Zr4Ni4Pb3Bi (No. 215) by r²SCAN, Reuss's bound at 300 K => r2SCAN Reuss-averaged bulk modulus at 300 K 117 GPa
La6Pd13Cd4 (No. 229) by r²SCAN, Reuss's bound at 300 K => r2SCAN Reuss-averaged bulk modulus at 300 K 92 GPa
Heusler Co2FeSi by r²SCAN, Reuss's bound at 300 K => r2SCAN Reuss-averaged bulk modulus at 300 K 217.6 GPa
IrSbS (No. 29) by r²SCAN, Reuss's bound at 300 K => r2SCAN Reuss-averaged bulk modulus at 300 K 148.3 GPa
TmRh4B4 (P42/nmc) by r²SCAN, Reuss's bound at 300 K => r2SCAN Reuss-averaged bulk modulus at 300 K 237.4 GPa
Ho2CrO6 (No. 11) by r²SCAN, Reuss's bound at 300 K => r2SCAN Reuss-averaged bulk modulus at 300 K 66.4 GPa
SrS2 (No. 140) by r²SCAN, Reuss's bound at 300 K => r2SCAN Reuss-averaged bulk modulus at 300 K 50 GPa
AcB2C2 (No. 127) by r²SCAN, Reuss's bound at 300 K => r2SCAN Reuss-averaged bulk modulus at 300 K 145 GPa